First-principles data

At the DFT (r2SCAN) level, Mg3Cu7Si4 (magnesium copper silicide) in C2/m shows a minimum copper–silicon bond distance d_min of 2.30 Å and a minimum magnesium–silicon bond distance d_min of 2.70 Å. According to r2SCAN+U, TiVMoO6 (titanium vanadium molybdenum oxide) in P42nm has a minimum molybdenum–oxygen bond distance d_min of 1.91 Å, a minimum titanium–oxygen bond distance d_min of 1.91 Å and a minimum vanadium–oxygen bond distance d_min of 1.97 Å. According to r2SCAN+rVV10, LiAgI2Br6 in P-1 has a minimum silver–bromine bond distance d_min of 2.49 Å, a minimum lithium–bromine bond distance d_min of 2.61 Å and a minimum iodine–bromine bond distance d_min of 2.62 Å. At the DFT (r2SCAN) level, the Ti-Rh-Au compound Ti2RhAu in I4/mmm shows a minimum titanium–gold bond distance d_min of 2.79 Å and a minimum titanium–rhodium bond distance d_min of 2.79 Å. According to DFT (r2SCAN), Pd3Au2Sb in Cmmm has a minimum palladium–antimony bond distance d_min of 2.73 Å and a minimum palladium–gold bond distance d_min of 2.83 Å. At the r2SCAN+U level, warwickite-type MgFeO(BO3) shows a minimum boron–oxygen bond distance d_min of 1.34 Å, a minimum iron–oxygen bond distance d_min of 1.97 Å and a minimum magnesium–oxygen bond distance d_min of 2.00 Å. According to DFT (r2SCAN), BaIrAgGe (barium iridium silver germanide) in P4/nmm has a minimum iridium–germanium bond distance d_min of 2.45 Å, a closest Ag–Ag contact distance of 2.92 Å and a minimum barium–germanium bond distance d_min of 3.37 Å. According to r2SCAN+U, KFeCr2O7(O2) in P21/m has a closest O–O contact distance of 1.38 Å, a minimum chromium–oxygen bond distance d_min of 1.58 Å, a minimum iron–oxygen bond distance d_min of 1.95 Å and a minimum potassium–oxygen bond distance d_min of 2.76 Å. According to r2SCAN+rVV10, CeHIBr in P-3m1 has a minimum cerium–hydrogen bond distance d_min of 2.37 Å, a minimum cerium–bromine bond distance d_min of 3.04 Å and a minimum hydrogen–iodine bond distance d_min of 3.21 Å. According to DFT (r2SCAN), Ni5Cu4 in I4/mmm has a closest Ni–Ni contact distance of 2.45 Å and a minimum nickel–copper bond distance d_min of 2.47 Å. At the r2SCAN+U level, RbAgNpBr6 (rubidium silver neptunium bromide) in P-31c shows a minimum neptunium–bromine bond distance d_min of 2.78 Å, a minimum silver–bromine bond distance d_min of 2.89 Å and a minimum rubidium–bromine bond distance d_min of 3.44 Å. At the DFT (r2SCAN) level, the La-Pd-Sn compound LaPd2Sn in P63/mmc shows a minimum palladium–tin bond distance d_min of 2.77 Å and a minimum lanthanum–palladium bond distance d_min of 3.05 Å.